With MACE-MPA-0 (machine-learned potential), we obtain for LuScMn2Fe2C4 (C2) a formation energy per atom of -0.35 eV per atom.

Calculations on the Ti-Rh compound Ti2Rh (I4/mmm) with vdW-DF-C09 (remark: doubtful: it includes the strain energy of another functional's geometry) yield a formation energy per atom of -0.65 eV per atom.

With r²SCAN, we obtain for the Zn-In-Ga compound ZnInGa (C2/m) (remark: doubtful: it includes the strain energy of another functional's geometry) a formation energy per atom of 0.06 eV per atom.

Calculations on Y4Sb3Bi (I4/mmm) with GGA-PBEsol yield a formation energy per atom of -1.14 eV per atom.

With r2SCAN+rVV10, we obtain for the Sc-Rh-Co-In compound ScRhCoIn (F-43m) a formation energy per atom of -0.54 eV per atom.

Calculations on TiAlBr6 (R-3) with MACE-MPA-0 (machine-learned potential) yield a formation energy per atom of -1.20 eV per atom.

Calculations on a 2D slab of GaTeSiAs (P3m1) (1 monolayer) with GAM (remark: doubtful: it includes the strain energy of another functional's geometry) yield a formation energy per atom of -0.06 eV per atom.

Calculations on ZrPt2Se4Te2 (Cm) with r2SCAN+D3(BJ) yield a formation energy per atom of -0.71 eV per atom.

With BEEF-vdW, we obtain for the Ti-Mo-Pt compound Ti3Mo2Pt (P4/mmm) (remark: doubtful: it includes the strain energy of another functional's geometry) a formation energy per atom of -0.40 eV per atom.

With MACE-MPA-0+D3(BJ) (machine-learned potential), we obtain for magnesium lead iodide (MgPb2I6) (C2/m) a formation energy per atom of -1.09 eV per atom.

With OFR2, we obtain for Zn5CdS2SeTe3 (Cm) a formation energy per atom of -0.63 eV per atom.

Calculations on ZnHg4Se2Te3 (Cm) with GGA-PBEsol yield a formation energy per atom of -0.25 eV per atom.